formula	symmetry	system	method	remark	result
Pt2 Sc1 Y1	Fm-3m	manganese at the scandium position (MnSc), 1-in-8 replacement	GGA-PBEsol	-	DOS within ~0.4 eV of EF 0.587 states/eV per atom; spin polarisation of the electronic states near the Fermi level -5.84 %; net μ_spin per cell 4.673 μB; largest atomic spin magnetic moment 4.260 μB
La5In3	C2/c	neutral La-on-In antisite (next to 2 In and 8 La), 32-atom cell	r²SCAN	-	DOS within ~0.4 eV of EF 1.032 states/eV per atom
O6 Po1 Pt1 Sr1	P312	-	GGA-PBEsol	without LO-TO splitting	top zone-centre optical mode 634 1/cm
Cu3AgCd2Ge2Te8	C2	-	HSE	-	theoretical energy gap 0.63 eV
Al5 P1 Sb4	I-4	neutral phosphorus monovacancy (VP), cell size N_atoms = 40	LDA	-	net μ_spin per cell 0.995 μB; largest atomic spin magnetic moment 0.158 μB
As2 Hf1 Mn1 O8	I-4m2	sulfur at the oxygen position (SO) (2-fold site), 1-in-24 replacement	r²SCAN	not the ground state	net μ_spin per cell 15 μB; largest atomic spin magnetic moment 4.454 μB
Ni4 Sc5 Zn1	P4/mmm	-	SevenNet-0 (machine-learned potential)	-	enthalpy of formation -0.51 eV/atom
Al1 Cu1 V1	P4/nmm	tantalum at the vanadium position (Ta_V), 1-in-8 replacement	GGA-PBEsol	-	ΔE_sub 0.58 eV
Fr4ZnP2	R-3m	neutral P-on-Zn antisite, 28-atom cell	r²SCAN	doubtful: the moment doesn't fit the electron count, so bands are partly filled on this k-mesh	net μ_spin per cell 2.75 μB; largest atomic spin magnetic moment 0.486 μB
Mo1 O4 Tl1	Cmmm	-	GGA-PBEsol	-	mean atomic volume 12.9 A^3/atom
Cu2 Lu1 O4	I41/a	-	r²SCAN	-	DOS within ~0.4 eV of EF 0.242 states/eV per atom; spin polarisation of the electronic states near the Fermi level 90.59 %; largest atomic spin magnetic moment 0.343 μB
ScCo2ZnGe2	P-3m1	Ga substituting for Zn, 1 in 6	r²SCAN	-	lattice constant a 3.970 Å; unit-cell edge length c 6.295 Å; average nearest-neighbor distance at the 14-coordinate dopant site 2.683 Å; ΔV_atom/V_atom 0.216 %
Ag1 Mg1 Pd2	P4/mmm	neutral silver monovacancy (VAg), cell size N_atoms = 32	GGA-PBEsol	-	DOS within ~0.4 eV of EF 0.387 states/eV per atom
MgHg2Te3	Cmc21	-	r²SCAN	-	conduction-band effective mass 0.07 m_0
Ag5 Se4 (001) surface	I4/m	film thickness 8.6 Å	BEEF-vdW	doubtful	DOS within ~0.2 eV of EF 0.386 states/eV per atom
Hf1 Mo1 Rh1 Zr1	P4mm	neutral molybdenum antisite on the rhodium site (MoRh), 32-atom simulation cell, with respect to the elemental phases	r2SCAN+SOC	doubtful: it includes the strain energy of another functional's geometry	energy of formation 2.13 eV
Ga2 Ir1 La1 Pt1	Cmme	germanium at the gallium position (GeGa) (5-fold site), 1-in-12 replacement	GGA-PBEsol	-	ΔE_sub -0.30 eV
As1 Ti2	P31m	scandium at the titanium position (ScTi) (12-fold site), 1-in-18 replacement	OFR2	doubtful: it includes the strain energy of another functional's geometry	ΔE_sub -0.01 eV
W2Mo2S5Se3	Cm	V substituting for Mo (next to 3 S and 3 Se), 1 in 4	HSE06+D3(BJ)	-	theoretical largest spacing between adjacent energy levels near the Fermi level 0.506 eV; theoretical E_gap (HOMO-LUMO) 0.000 eV
O1 Sc1	P63/mmc	nitrogen at the oxygen position (NO), 1-in-18 replacement	GGA-PBEsol	-	DOS within ~0.4 eV of EF 0.305 states/eV per atom
Au2 K1 Rb1 S2	Amm2	silver at the gold position (AgAu), 25% Ag-doped	r²SCAN	-	theoretical largest spacing between adjacent energy levels near the Fermi level 2.353 eV; theoretical E_gap (HOMO-LUMO) 2.353 eV
MnFe4Ni	Amm2	(010) surface, 4.2 Å film	HSE	doubtful	WF 3.79 eV
Sb1 Sr4 Te3	Pm-3m	neutral tellurium monovacancy (VTe), cell size N_atoms = 32	r²SCAN	-	average outward breathing displacement of the defect's nearest neighbours 0.185 Å; largest host-atom relaxation distance 0.198 Å
F3 K1 Sn1 (10-11) surface	R-3	film thickness 21.4 Å	HISS	-	theoretical min. direct gap 5.056 eV